Computed values

rhombohedral Be3NiTa2 [R-3m, #166] by r2SCAN meta-GGA → shear modulus 115 GPa, E-modulus 287 GPa
tetragonal PtCoNaO4 [P4_122, #91] by r2SCAN meta-GGA → shear modulus 52 GPa, E-modulus 141 GPa
orthorhombic Tc5W2Ge2 [Cmcm, #63] by r2SCAN meta-GGA → shear modulus 103 GPa, E-modulus 277 GPa
cubic Be3ZnTe4 [I-43m, #217] by r2SCAN meta-GGA → shear modulus 37 GPa, E-modulus 91 GPa
stannite-type ZnCu2SiTe4 by r2SCAN meta-GGA → shear modulus 28 GPa, E-modulus 72 GPa
rhombohedral Sn3RhCo3Ge3Te6 [R3, #146] by r2SCAN meta-GGA → shear modulus 59 GPa, E-modulus 143 GPa
tetragonal Cu5Rb3Se5 [P4/nmm, #129] by r2SCAN+rVV10 → shear modulus 17 GPa, E-modulus 44 GPa
tetragonal Ga5ZnGe2N8 [P-42m, #111] by r2SCAN meta-GGA → shear modulus 91 GPa, E-modulus 233 GPa
trigonal MgSi2B2 [P-3m1, #164] by r2SCAN+rVV10 → shear modulus 52 GPa, E-modulus 133 GPa
CuAu2TaTe4 [P-42m] by r2SCAN+rVV10 → shear modulus 20 GPa, E-modulus 51 GPa
BaInO [P4/mmm] by r2SCAN meta-GGA → shear modulus 25 GPa, E-modulus 66 GPa
tetragonal Li3NbO4 (trilithium niobate) [I-42m, #121] by r2SCAN+U → shear modulus 33.9 GPa, E-modulus 86.7 GPa